Calculated properties

r²SCAN+rVV10 gives initially bare InP(110), after adsorbing 6.1 HBr per nm² (1.47 nm² cell) (remark: a rebuilt layer, which a real surface needn't reach) an initial mean Bader charge on lifted surface P with 2 bonds to added H of -0.82 e, a mean Bader charge on the modified surface, lifted P bonded to 2 added H of 0.76 e, a P–In bond length before modification, averaged over the intact back bonds of raised surface P bonded to 2 added H of 2.509 Å and a mean intact P–In back-bond length after modification for a raised surface P atom bound to 2 added H of 2.600 Å. HSE06-D3(BJ)//r²SCAN+rVV10 predicts that the reaction C5H7O2* + H* → Hacac at a full inhibitor layer of acetylacetone (enol) (bound by Hacac + OH* → C5H7O2* + H2O; 2.0 per nm²) on amorphous TiO2 surface with an OH density of 4.1 nm⁻² (in-plane cell area 1.46 nm²) (remark: r2SCAN+rVV10 missed its lab check on layers' densities and losses; one patch of a glass that a learned potential made) has a ΔE_r (products adsorbed on the surface) of 0.27 eV, a ΔE_rxn (separated products) of 1.90 eV and a product desorption energy of 1.63 eV. PBEsol on HSE06 geometries predicts that a complex of O-site N and an O vacancy defect in ZnO (zinc oxide) (charge +2, spin 1/2, about Cs symmetry, nucleus: Zn with 1 N at 1.94 Å and 3 O at 1.98 Å, 1.94 Å from the atom with the most spin) (remark: the isotropic part lacks core polarization) has an isotropic hyperfine coupling constant of ⁶⁷Zn of -16.7 MHz and an axial component (A∥ − A_iso)/2 of the ⁶⁷Zn hyperfine tensor of -2.78 MHz. r²SCAN+rVV10 predicts that a 6-atom Pt cluster on monolayer MoS2 (unreacted with the surface) (remark: this method missed its lab check) has an energy of the heaped or upright form less the flat-lying form of -1.21 eV.